First-principles data

Calculations on the reaction MoO2Br* + H2 → MoHOBr(OH)* on amorphous SiO2 with 4.1 OH per nm² plus the O-MoO2Br* groups left by O-H* + MoO2Br2 → O-MoO2Br* + HBr (1.45 nm² surface unit cell, gas-phase pressure of 10 Pa) with transition-state theory on ωB97M-V//r2SCAN+rVV10 (remark: not checked against measurements; a lower path may exist; one patch of a glass that a learned potential made; the product can fall back, so it assumes a further step that takes 1 s; the slab has a lower form; with estimated vibrations) yield a base-10 logarithm of the per-site net rate in s⁻¹ at 150 °C, assuming no competing reactions of -14.9, a base-10 logarithm of the per-site net rate in s⁻¹ at 250 °C, assuming no competing reactions of -11.6, a base-10 logarithm of the per-site net rate in s⁻¹ at 350 °C, assuming no competing reactions of -10.9 and a base-10 logarithm of the per-site net rate in s⁻¹ at 450 °C, assuming no competing reactions of -11.0.

Calculations on the reaction Mo(CO)6 → Mo(CO)5* + CO* at a full inhibitor layer of C6H6 (bound by C6H6 → C6H5* + ½ H2; 2.6 per nm²) on bare Mo(110) surface (1.54 nm² surface unit cell, gas-phase pressure of 10 Pa) with transition-state theory on optB88-vdW//r2SCAN+rVV10 (remark: not checked against measurements; from a constrained structure, not a true saddle; the inhibitors move aside, over an unknown barrier; the rate leaves out the wait in a deeper state, so may be far too fast; the top may be a constrained point on the way into the layer; with estimated vibrations) yield a base-10 logarithm of the per-site net rate in s⁻¹ at 150 °C, assuming no competing reactions of -2.6, a base-10 logarithm of the per-site net rate in s⁻¹ at 250 °C, assuming no competing reactions of -2.5 and a base-10 logarithm of the per-site net rate in s⁻¹ at 350 °C, assuming no competing reactions of -2.3.

With transition-state theory on rev-vdW-DF2//r2SCAN+rVV10, we obtain for the reaction HCOOH → O2CH* + H* (by O-H scission) on bare Ru(0001) surface (1.01 nm² surface unit cell, gas-phase pressure of 10 Pa) (remark: this method missed its lab check on sticking probabilities; assumes that the H is carried off; with estimated vibrations) a base-10 logarithm of the per-site net rate in s⁻¹ at 150 °C, assuming no competing reactions of 4.6, a base-10 logarithm of the per-site net rate in s⁻¹ at 250 °C, assuming no competing reactions of 4.5, a base-10 logarithm of the per-site net rate in s⁻¹ at 350 °C, assuming no competing reactions of 4.5 and a base-10 logarithm of the per-site net rate in s⁻¹ at 450 °C, assuming no competing reactions of 4.4.

Calculations on the reaction MoO2Cl2 → MoO2Cl* + Cl* on amorphous InGaZnO4 with 6.9 OH per nm² (1.16 nm² cell, gas at 10 Pa) with transition-state theory on HSE06-D3(BJ)//r2SCAN+rVV10 (remark: r2SCAN+rVV10 missed its lab check on sticking probabilities; no saddle was found; one patch of a glass that a learned potential made; the adsorbed molecule has a nearly broken bond; the product can fall back, so it assumes a further step that takes 1 s; the slab has a lower form) yield a base-10 logarithm of the per-site net rate in s⁻¹ at 150 °C, assuming no competing reactions of 4.3, a base-10 logarithm of the per-site net rate in s⁻¹ at 250 °C, assuming no competing reactions of 4.2, a base-10 logarithm of the per-site net rate in s⁻¹ at 350 °C, assuming no competing reactions of 4.0 and a base-10 logarithm of the per-site net rate in s⁻¹ at 450 °C, assuming no competing reactions of 2.1.

With transition-state theory on rev-vdW-DF2//r2SCAN+rVV10, we obtain for the reaction HfCp(NMe2)3 → Hf(C5H5)(NMe2)2* + NMe2* (HfCp(NMe2)3 = (cyclopentadienyl)tris(dimethylamido)hafnium) at a full inhibitor layer of 1,3-dimethylimidazol-2-ylidene (bound by IMe → C5H7N2* + ½ H2; 3.4 per nm²) on bare W(110) (1.48 nm² cell, gas at 10 Pa) (remark: not checked against measurements; from a constrained structure, not a true saddle; the final products' energy is unknown; the inhibitors move aside, over an unknown barrier; with estimated vibrations) a base-10 logarithm of the per-site net rate in s⁻¹ at 150 °C, assuming no competing reactions of -65.9, a base-10 logarithm of the per-site net rate in s⁻¹ at 250 °C, assuming no competing reactions of -54.7 and a base-10 logarithm of the per-site net rate in s⁻¹ at 350 °C, assuming no competing reactions of -47.0.

Calculations on the reaction Hf(OiPr)4 → C12H27HfO4* + H* (by C-H scission; Hf(OiPr)4 = tetraisopropoxohafnium) at a full inhibitor layer of aniline (bound by aniline → C6H6N* + ½ H2; 5.4 per nm²), less one molecule per cell, on bare Cu(111) surface (1.48 nm² surface unit cell, gas-phase pressure of 10 Pa) with transition-state theory on rev-vdW-DF2//r2SCAN+rVV10 (remark: not checked against measurements; assumes that the H is carried off; with estimated vibrations) yield a base-10 logarithm of the per-site net rate in s⁻¹ at 150 °C, assuming no competing reactions of -17.7, a base-10 logarithm of the per-site net rate in s⁻¹ at 250 °C, assuming no competing reactions of -15.1 and a base-10 logarithm of the per-site net rate in s⁻¹ at 350 °C, assuming no competing reactions of -13.3.

Calculations on the reaction [C4H11O3Si]* + Ru(tmm)(CO)3 → [C4H11O3Si]Ru(tmm)(CO)2* + CO (Ru(tmm)(CO)3 = tricarbonyl(trimethylenemethane)ruthenium) at a full inhibitor layer of butyltrihydroxysilane (bound by Si(nBu)(OH)3 → SiC4H11O3* + ½ H2; 5.6 per nm²) on TiN (100), bare (1.78 nm² surface unit cell, gas-phase pressure of 10 Pa) with transition-state theory on rev-vdW-DF2//r2SCAN+rVV10 (remark: not checked against measurements; from a constrained structure, not a true saddle; its electronic state is in doubt; the final products' energy is unknown; with estimated vibrations) yield a base-10 logarithm of the per-site net rate in s⁻¹ at 150 °C, assuming no competing reactions of -98.9, a base-10 logarithm of the per-site net rate in s⁻¹ at 250 °C, assuming no competing reactions of -80.5 and a base-10 logarithm of the per-site net rate in s⁻¹ at 350 °C, assuming no competing reactions of -67.9.

With transition-state theory on r2SCAN+rVV10, we obtain for the reaction CoCp(CO)2 → Co(C5H5)(CO)* + CO (CoCp(CO)2 = dicarbonyl(cyclopentadienyl)cobalt) on Cu2O(100) with 5.6 bridging OH/nm² (model of native copper oxide) (1.43 nm² surface unit cell, gas-phase pressure of 10 Pa) (remark: this method missed its lab check on sticking probabilities; a structure isn't fully relaxed) a base-10 logarithm of the per-site net rate in s⁻¹ at 150 °C, assuming no competing reactions of -8.3, a base-10 logarithm of the per-site net rate in s⁻¹ at 250 °C, assuming no competing reactions of -6.3, a base-10 logarithm of the per-site net rate in s⁻¹ at 350 °C, assuming no competing reactions of -4.9 and a base-10 logarithm of the per-site net rate in s⁻¹ at 450 °C, assuming no competing reactions of -4.0.

With transition-state theory on HSE06-D3(BJ)//r2SCAN+rVV10, we obtain for the reaction O-H* + MoO2Cl2 → O-MoO2Cl* + HCl at a full inhibitor layer of 1-octanethiol (bound by OctSH + OH* → C8H17S* + H2O; 4.5 per nm²), less one molecule per cell, on a-Al2O3 slab with 7.2 surface OH per nm² (1.11 nm² surface unit cell, gas-phase pressure of 10 Pa) (remark: not checked against measurements; one patch of a glass that a learned potential made; the slab has a lower form; with estimated vibrations) a base-10 logarithm of the per-site net rate in s⁻¹ at 250 °C, assuming no competing reactions of 0.6, a base-10 logarithm of the per-site net rate in s⁻¹ at 400 °C, assuming no competing reactions of 0.4 and a base-10 logarithm of the per-site net rate in s⁻¹ at 550 °C, assuming no competing reactions of 0.3.

Calculations on the reaction O-H* + Hf(NMe2)4 → O-Hf(NMe2)3* + HNMe2 (Hf(NMe2)4 = tetrakis(dimethylamido)hafnium) at a full inhibitor layer of butylphosphonic acid (bound by BuPO3H2 + OH* → PC4H10O3* + H2O; 3.3 per nm²) on a-HfO2 slab with 6.7 surface OH per nm² (1.19 nm² surface unit cell, gas-phase pressure of 10 Pa) with transition-state theory on HSE06-D3(BJ)//r2SCAN+rVV10 (remark: not checked against measurements; from a constrained structure, not a true saddle; one patch of a glass that a learned potential made; with estimated vibrations) yield a base-10 logarithm of the per-site net rate in s⁻¹ at 150 °C, assuming no competing reactions of -27.0, a base-10 logarithm of the per-site net rate in s⁻¹ at 250 °C, assuming no competing reactions of -23.3 and a base-10 logarithm of the per-site net rate in s⁻¹ at 350 °C, assuming no competing reactions of -20.7.

With transition-state theory on rev-vdW-DF2//r2SCAN+rVV10, we obtain for the reaction Hf(NMe2)4 → C8H23HfN4* + H* (by C-H scission; Hf(NMe2)4 = tetrakis(dimethylamido)hafnium) at a full inhibitor layer of pyridine (bound by pyridine → C5H4N* + H*; 3.8 per nm²), less one molecule per cell, on bare C54-TiSi2(001) (1.57 nm² cell, gas at 10 Pa) (remark: not checked against measurements; assumes that the H is carried off; from a constrained structure, not a true saddle; its electronic state is in doubt; the slab has a lower form; with estimated vibrations) a base-10 logarithm of the per-site net rate in s⁻¹ at 150 °C, assuming no competing reactions of -19.5, a base-10 logarithm of the per-site net rate in s⁻¹ at 250 °C, assuming no competing reactions of -17.1 and a base-10 logarithm of the per-site net rate in s⁻¹ at 350 °C, assuming no competing reactions of -15.5.

Calculations on the reaction HfCp(NMe2)3 → Hf(C5H5)(NMe2)2* + NMe2* (opening one of the surface's Si-N bonds; HfCp(NMe2)3 = (cyclopentadienyl)tris(dimethylamido)hafnium) on amorphous Si3N4 with F and NH surface densities of 4.3 and 4.3 nm⁻², respectively (1.16 nm² surface unit cell, gas-phase pressure of 10 Pa) with transition-state theory on optB88-vdW//r2SCAN+rVV10 (remark: r2SCAN+rVV10 missed its lab check on sticking probabilities; a higher saddle may lie on the way; crowded by its periodic images; its edge-sharing tetrahedra may be unusually reactive; one patch of a glass that a learned potential made; the adsorbed molecule has a nearly broken bond; the product can fall back, so it assumes a further step that takes 1 s; the saddle covers only part of the step; the slab has a lower form; with estimated vibrations) yield a base-10 logarithm of the per-site net rate in s⁻¹ at 150 °C, assuming no competing reactions of -4.2, a base-10 logarithm of the per-site net rate in s⁻¹ at 250 °C, assuming no competing reactions of -7.0, a base-10 logarithm of the per-site net rate in s⁻¹ at 350 °C, assuming no competing reactions of -8.9 and a base-10 logarithm of the per-site net rate in s⁻¹ at 450 °C, assuming no competing reactions of -10.3.

With transition-state theory on optB88-vdW//r2SCAN+rVV10, we obtain for the reaction C4H9S* + H2O → BuSH + OH* at a full inhibitor layer of butanethiol (bound by BuSH → C4H9S* + ½ H2; 6.1 per nm²) on bare Co(0001) surface (1.47 nm² surface unit cell, gas-phase pressure of 10 Pa) (remark: r2SCAN+rVV10 missed its lab check on layers' densities and losses; a higher saddle may lie on the way) a base-10 logarithm of the per-site net rate in s⁻¹ at 150 °C, assuming no competing reactions of -19.7, a base-10 logarithm of the per-site net rate in s⁻¹ at 250 °C, assuming no competing reactions of -14.6, a base-10 logarithm of the per-site net rate in s⁻¹ at 350 °C, assuming no competing reactions of -11.2 and a base-10 logarithm of the per-site net rate in s⁻¹ at 450 °C, assuming no competing reactions of -8.8.

With transition-state theory on optB88-vdW//r2SCAN+rVV10, we obtain for the reaction Ge-H* + Ge2H6 → Ge-GeH3* + GeH4 on Si0.5Ge0.5(100)-(2×1), with one H on each dimer atom (1.22 nm² cell, gas at 10 Pa) (remark: r2SCAN+rVV10 missed its lab check on sticking probabilities; one random arrangement of the alloy; with estimated vibrations) a base-10 logarithm of the per-site net rate in s⁻¹ at 150 °C, assuming no competing reactions of -18.1, a base-10 logarithm of the per-site net rate in s⁻¹ at 250 °C, assuming no competing reactions of -14.5, a base-10 logarithm of the per-site net rate in s⁻¹ at 350 °C, assuming no competing reactions of -12.1 and a base-10 logarithm of the per-site net rate in s⁻¹ at 450 °C, assuming no competing reactions of -10.3.

Calculations on the reaction [C4H9S]* + TiCl4 → Cl* + [C4H9S]TiCl3 at a full inhibitor layer of butanethiol (bound by BuSH + OH* → C4H9S* + H2O; 2.7 per nm²) on a-TiO2 slab with 4.1 surface OH per nm² (1.46 nm² surface unit cell, gas-phase pressure of 10 Pa) with transition-state theory on HSE06-D3(BJ)//r2SCAN+rVV10 (remark: not checked against measurements; in the adsorbed product the ligand only bridges to the surface; no saddle was found; one patch of a glass that a learned potential made; the products lie above the transition state; with estimated vibrations) yield a base-10 logarithm of the per-site net rate in s⁻¹ at 150 °C, assuming no competing reactions of -6.5, a base-10 logarithm of the per-site net rate in s⁻¹ at 250 °C, assuming no competing reactions of -2.2 and a base-10 logarithm of the per-site net rate in s⁻¹ at 350 °C, assuming no competing reactions of 1.3.